Calculated properties

DFT (PBEsol) gives monoclinic Pd4Co3 [C2/m] an average volume per atom of 13 Å³/atom.